First-principles data

TASK gives an O vacancy with added NH near the interface of SiO2 on the polar faces of 4H-SiC (model 3) (0.8 Å into the amorphous SiO2 from interface 1, the Si face, (0001), of 4H-SiC against SiO2) (remark: one site in one model; a metastable level in HSE06; the passivant doesn't stay bonded at the defect; its rebonding leaves an atom further out short of a bond; the same calculation in HSE06 missed its lab check) a defect level (-1/-2) above E<sub>V</sub> of 4H-SiC of 2.66 eV.
rev-vdW-DF2 gives SiH4 adsorbed on Si-terminated C54-TiSi2(111) precovered with 3.9 (Cp) per nm² (slab cell with a surface area of 1.82 nm²) (remark: this method missed its lab check on clean surfaces; the layer has a lower arrangement that the search missed) an adsorption energy E<sub>ads</sub> (negative = bound) of -0.27 eV.
HSE06-D3(BJ)//r2SCAN+rVV10 predicts that the reaction Sn-O-H* + SiCl4 → Sn-O-SiCl3* + HCl (next cycle's ligand exchange; following O-H* + SnCl4 → O-SnCl3* + HCl and then O-SnCl3* + H2O → O-SnCl2(OH)* + HCl and then O-SnCl2(OH)* + H2O → O-SnCl(OH)2* + HCl and then O-SnCl(OH)2* + H2O → O-Sn(OH)3* + HCl; the grafted Sn is bonded to one O and one OH of the surface) on α-cristobalite SiO2(101) with 4.9 single silanols per nm² (1.63 nm² cell) (remark: the starting surface has a lower form) has a theoretical E<sub>LUMO</sub> − E<sub>HOMO</sub> of the thin slab before the step (surface states counted) of 6.18 eV, a highest occupied level of the slab relative to the vacuum level before the reaction of -8.82 eV, a lowest unoccupied orbital energy of the unreacted slab on the vacuum scale of -2.64 eV, a theoretical thin-slab band gap including surface states at the transition state of 4.33 eV, a theoretical band gap of the thin slab after the reaction step (surface states included, any gas-phase product removed) of 5.94 eV and an energy of the slab's highest occupied state with respect to vacuum after reaction and desorption of any gaseous byproduct of -8.91 eV.
ωB97M-V/SMD//B3LYP-D4 with no outer waters gives aqueous [Ba(C4H4O6)(H2O)6] (distorted tricapped trigonal prismatic, singlet, ligand bound by 2 alcohol OH and 1 carboxyl O, protonated at coordinated alcohol O ×2; ligand, in any protonation state: L-tartrate) a q<sub>IAO</sub>(Ba) of 1.82 e, an IAO charge on the L-tartrate ligand of -1.86 e, a mean net charge per inner-sphere water molecule in the intrinsic atomic orbital basis of 0.01 e and a maximum hydrogen IAO charge of 0.422 e.
HSE06 predicts that a vanadium-on-Zn substitution in ordered Mg<sub>0.25</sub>Zn<sub>0.75</sub>Se [#215] (chemically ordered alloy) (remark: this method missed its lab check on levels) has a photoluminescence linewidth at 300 K for recombination of a valence-band hole with the defect in charge state 0 of 0.36 eV.
r2SCAN molecular dynamics predicts that the recoil ejection of F from the surface of clean Al(110) + 4.4 F/nm² (8.506 eV F recoil perpendicular to and away from the surface, outermost site, 1 F–Al surface bond, cell area 0.90 nm², 0 K, one run) has a max. F restoring force of 4.37 eV/Å, a height gained by the fluorine atom at the force maximum of 0.54 Å, an ejection angle from the surface normal as the F clears the surface of 20 °, an E<sub>∥</sub> of F as it clears the surface of 0.18 eV, an E<sub>k</sub>(slab) when the F gets clear of the surface of 0.58 eV and a greatest atomic displacement in the substrate at the instant the recoiling F escapes of 0.60 Å.
harmonic transition-state theory on RPBE//rev-vdW-DF2 predicts that the surface reaction CH<sub>3</sub>C(CH<sub>3</sub>)CH<sub>3</sub>_ads → CH<sub>3</sub>C(CH<sub>2</sub>)CH<sub>3</sub>_ads + H_ads on HfN(100), Hf/N termination has a log10 of the rate constant of the forward reaction in s⁻¹ at 200 °C of -1.1, a log10 of the rate constant of the forward reaction in s⁻¹ at 300 °C of 1.4, a log10 of the rate constant of the forward reaction in s⁻¹ at 400 °C of 3.2 and a log₁₀(k_−1/s⁻¹), reverse step, per site with θ = 1 for each reacting adsorbate, T = 300 °C of 2.0.
r2SCAN+rVV10 predicts that monolayer CuSbP<sub>2</sub>S<sub>6</sub> in the CuInP<sub>2</sub>S<sub>6</sub> structure (dipole-up state, relaxation started from a polar geometry) (remark: not checked against measurements; another form is lower than the polar one) has a d<sub>min</sub>(Sb–S) for Sb with CN = 6 of 2.69 Å, a maximum Sb-S distance for Sb with 6 neighbors of 2.86 Å and a d(Cu–S) for 3-fold coordinated Cu of 2.22 Å.
ωB97X-D3(BJ) gives the pre-reaction complex of the gas-phase ligand exchange RhCl(CO)<sub>2</sub> + SiF<sub>4</sub> → RhF(CO)<sub>2</sub> + SiClF<sub>3</sub> (singlet state) an entropy relative to the separated reactants at 298 K and 1 bar of -152.3 J/(mol K) and a total Hirshfeld charge of the reactant 1 fragment of -0.03 e.
r2SCAN with HSE06 band edges predicts that Gd on Mg's site in MgAl2O4 spinel [Fd-3m] (remark: a further charge may be stable; this method missed its lab check) has a highest stable charge q of 1 e and a lowest stable net charge of 0.00 e.
B3LYP-D4/C-PCM predicts that the second transition state in the aqueous cleavage of the Si-O bond of Si(CH3)(OH)2-OSiH3 (a cluster model of a low-k organosilicate) by acid hydrolysis with H3O⁺ (1 further explicit water, etchant at 1 mol/L, associative path; at this point: Si-O breaks and H transfer) has a distance between the central Si and the leaving O of 2.248 Å and an unsigned wavenumber of the imaginary mode of 110 cm⁻¹.
r2SCAN with HSE06 band edges gives Ag on Zr's site in HfZrO4 [P-1] (an ordered alloy) (remark: such peaks were too low in GaN) a PL band maximum ħω_max for radiative capture of a VBM hole in charge state -3 of 2.07 eV.
r2SCAN with HSE06 band edges gives a Nb-on-Pb substitution in lead zirconium titanium oxide Pb<sub>2</sub>ZrTiO<sub>6</sub> [#160] (site 3a, first coordination shell 9 × O, average site–O distance 2.77 Å) (remark: a lower state may be missing; less sure for a partly filled d or f shell; the host's gap is unsure) a trap level E<sub>t</sub> − E<sub>v</sub> (3+/2+) of 2.50 eV, a trap depth E<sub>c</sub> − E<sub>t</sub> (3+/2+) of 1.38 eV, a trap level E<sub>t</sub> − E<sub>v</sub> (2+/1+) of 2.97 eV and a trap depth E<sub>c</sub> − E<sub>t</sub> (2+/1+) of 0.91 eV.
r2SCAN+rVV10 on rescaled rev-vdW-DF2 geometries predicts that As in place of one Al atom 2.9 Å below the Al-terminated NiAl(100) surface (remark: the same calculation in rev-vdW-DF2 missed its lab check on pure metals; reference state: run without spin, though it may be magnetic) has an E<sub>seg</sub> (vs. equivalent site 5.7 Å deep, negative when this site is preferred) of 0.08 eV.
HSE06-D3(BJ)//r2SCAN+rVV10 predicts that the reaction Ni* + 2 F* + SiH4(g) → Ni vacancy + NiHF(g) + SiH3F(g) at a top Ni atom (originally bonded to 5 F) on (110) NiF<sub>2</sub> (1.20 nm² slab cell) (remark: r2SCAN+rVV10 missed its lab check on which materials etch; a structure isn't fully relaxed) has an overall ΔE per removed atom of 4.97 eV.
HSE06-D3(BJ) on r2SCAN+rVV10 geometries predicts that a bilayer of GaSe-type Ga2SeTe (Te-Ga-Ga-Se from the bottom) on ZrSe2 in AbC CbbC stacking (sites lettered from the bottom, anions in capitals, strained to a common lattice) (remark: not checked against measurements; sensitive to the layer spacing, which this method didn't relax) has an energy relative to AbC AccA stacking of 138.06 meV per unit cell.
PBEsol gives Co substituting for Si at the (211) twin boundary in C11b WSi2 (one solute atom per 0.85 nm²) (remark: not checked against measurements; the solute relaxes over 1 Å off that site) a minimum segregation energy over all sites, relative to a substitutional site in bulk WSi<sub>2</sub> (negative if bound) of -2.46 eV.
r2SCAN-D4/SMD//B3LYP-D4 gives the aqueous cleavage of the Si-O bond of Si(OH)3-OAl(OH)3⁻ (a cluster model of a silicate of Al) by water (helped by H3PO4) (3 further explicit waters, etchant at 1 mol/L, associative path) (remark: this method missed its lab check; the metal has fewer neighbors than in many solids, so may react far more easily than its film; the metal may hold too few waters; forms with a further bridge, which can be much lower, were left out) a largest free energy barrier at 25 °C measured from the reactants or any preceding minimum of 68.2 kJ mol⁻¹ and a per-bond log10 TST rate (rate in s⁻¹) for 1 M etchant at T = 25 °C of 0.8.
G0W0@ωB97X-D3(BJ)//ωB97X-D3(BJ) gives gaseous FeH(CO)4 (name: tetracarbonylhydridoiron) (remark: not checked against measurements) a BE of occupied level 1 (levels counted from the highest, degeneracies grouped) of 8.1 eV, a BE of occupied level 2 (levels counted from the highest, degeneracies grouped) of 8.8 eV, a BE of occupied level 3 (levels counted from the highest, degeneracies grouped) of 9.0 eV, a BE of occupied level 4 (levels counted from the highest, degeneracies grouped) of 9.2 eV, a BE of occupied level 5 (levels counted from the highest, degeneracies grouped) of 9.6 eV and a BE of occupied level 6 (levels counted from the highest, degeneracies grouped) of 10.8 eV.
RPBE on rescaled r2SCAN geometries predicts that the V_Zr–B complex in zirconium nitride ZrN [#225] (B coordinated by 3 N) (remark: not checked against measurements) has an E<sub>b</sub> of interstitial B to the vacancy (no ZPE, E<sub>b</sub> > 0 for attraction) of 1.37 eV and a trapping energy of interstitial boron at the vacancy (positive if trapping is favourable, including r2SCAN zero-point energy) of 1.37 eV.
LAK with a full core hole on r2SCAN geometries predicts that an O atom (neighbours Ga at 1.86 Å (which has 4 O), Ga at 1.87 Å (4 O), Zn at 1.96 Å (4 O)) in amorphous Ga-Zn oxide (Ga:Zn = 1:1) (defect-free, quenched sample 1, 1 eV broadening, energy scale calibrated to ZnO's measured peak) (remark: such values missed their lab check; a learned potential made the glass) has an O K-edge absorption onset at a cross section of 0.25 Mb of 532.51 eV, an O K-edge absorption centroid position in the 528–548 eV window of 538.47 eV, an O K-edge NEXAFS peak position (1st of 2) of 534.4 eV and an energy of the 2nd of 2 peaks in the O K-edge XANES of 538.1 eV.
RPBE//r2SCAN+rVV10 gives the removal of one surface atom as Au(g) on F-covered Au(111) at a coverage of 4.6 F atoms/nm², starting from the clean surface (0.87 nm² slab cell) (remark: not checked against measurements; an upper bound) a lowest removal energy found among the sites, with any ligands supplied by the surface of 2.44 eV.
HSE06 on r2SCAN geometries gives an O atom (bonded to 2 In and 2 Zn; 3.48 Å from the defect) at interstitial H (charge +1; as a hydroxyl; nearest metals Zn at 2.4 Å, Zn at 2.5 Å, In at 2.6 Å, In at 2.7 Å and In at 2.7 Å) in amorphous ternary oxide containing indium and zinc in a mole ratio of 1 to 3 (remark: such values missed their lab check; a learned potential made the glass) a ¹⁷O QCC (C_Q) of -2.54 MHz.
HSE06-D3(BJ)//r2SCAN+rVV10 predicts that the reaction H2O → OH* + H* (dissociative adsorption) on bare wurtzite ZnO(10-10) (A<sub>cell</sub> = 1.34 nm²) has a theoretical E<sub>LUMO</sub> − E<sub>HOMO</sub> of the thin slab before the step (surface states counted) of 2.51 eV, a highest occupied level of the slab relative to the vacuum level before the reaction of -6.72 eV, a lowest unoccupied orbital energy of the unreacted slab on the vacuum scale of -4.21 eV, a theoretical thin-slab band gap including surface states at the transition state of 2.53 eV and a theoretical energy gap of the thin slab including surface states with the products bound to the surface of 2.52 eV.
rev-vdW-DF2 on r2SCAN+rVV10 geometries predicts that one N2 molecule in amorphous Hf2Si2O5N2 (at one cell's lowest site, centred 2.42 Å from the nearest atom of the undisturbed glass, closest contact N to O 2.57 Å) (remark: not checked against measurements; a learned potential made the glass) has a dissolution energy (referenced to the free gas, negative if favorable) of 0.41 eV.
HSE06 predicts that the complex formed by a Ti-on-Zr substitution and a Mg-on-Zr substitution in monoclinic ZrO<sub>2</sub> [#14] (lowest-energy configuration for each charge state) (remark: not checked against measurements) has a trace of the relaxation volume tensor for q = -2, E<sub>F</sub> at the VBM of -4.2 Å3, an Ω<sub>rel</sub> for q = -2 with E<sub>F</sub> at the conduction-band minimum of -3.1 Å3, a slope of defect formation energy vs. (001) biaxial tensile strain, charge state -2, Fermi level at VBM of 37 meV/% and a slope of defect formation energy vs. tensile strain, uniaxial stress along [100], charge -2, Fermi level at the valence band edge of -46 meV/%.
rev-vdW-DF2//r2SCAN+rVV10 gives the reaction TiCl4 → TiCl3* + Cl* (dissociative adsorption) on AlN(10-10) clean surface (in-plane supercell area 0.93 nm²) (remark: not checked against measurements; other bonds change too; that state lies past the path's highest saddle) an energy of adsorption before reaction, with negative values for bound states of -3.45 eV.
RPBE on r2SCAN geometries predicts that a Ni-on-Ta substitution in tantalum nitride TaN [#189] (lowest-energy inequivalent site) (remark: not checked against measurements; may not be converged with the cell's size) has a defect formation energy of dissolved Ni, chemical potentials fixed by bulk Ni and bulk Ta of 3.10 eV.
r2SCAN+rVV10 gives the etch step *W + *NH2 + HF(g) → *W-F + NH3(g) (HF turning NH2 into NH3; once the site has reacted with 2 HF) on bare tetragonal W2N(001), of the β-Mo2N type (1.46 nm² slab cell) (remark: the surface is metastable, as it has a lower form) a length of the W–F bond formed in the reaction, in the product geometry of 1.92 Å.
r2SCAN gives yttrium interstitial in amorphous Pd<sub>80</sub>Si<sub>20</sub> (atom relaxed after insertion at the largest voids, unweighted mean over sites) (remark: not checked against measurements; a learned potential made the glass) a solution energy relative to bulk Y of -1.88 eV and a solution energy at the transition state of the lowest-barrier hop (bulk Y reference) of -0.95 eV.
r2SCAN+rVV10 predicts that a parallel-plate capacitor of wurtzite-type Al<sub>0.67</sub>Sc<sub>0.33</sub>N(0001) with both Mo(110) plates grounded (8 cation planes thick, ordered alloy with zigzag chains of the rarer cation, bcc Mo strained to fit the film, abrupt single-domain model, polarized from bottom to top, with one N vacancy in the outermost layer at the top interface, one per 83 Å², neutral cell, planes counted from the interface that the polarization points away from) (remark: not checked against measurements) has an energy shift of the bands in cation layer 7 upon defect formation (E<sub>F</sub> set to zero) of -0.22 eV and an energy shift of the bands in cation layer 8 upon defect formation (E<sub>F</sub> set to zero) of -0.18 eV.
r2SCAN on HSE06 geometries gives the complex formed by a Mg-on-B substitution and a C-on-B substitution in cubic BN (charge -1, spin 1/2, about C1 symmetry, nucleus: Mg with 4 N at 1.82 to 1.84 Å, part of the defect, 2.61 Å from the atom with the most spin) (remark: this charge is never the stable one) a ²⁵Mg quadrupolar coupling constant C<sub>Q</sub> of -4.60 MHz and a Voronoi spin population of the atom of 0.005 electrons.